Simulation summary

Compound & Space group & Functional & Remark & Energy of mixing from CdSe and CdS in the F-43m structure [meV/atom] \\
\hline
Cd₃SeS₂ & Imm2 & optB88-vdW & doubtful: it includes the strain energy of another functional's geometry & 3.324 \\
Cd4Se3S & P-43m & DFT-r2SCAN & - & 4.025 \\
Cd₄SeS₃ & P-43m & LDA (VWN) & doubtful: it includes the strain energy of another functional's geometry & 4.671 \\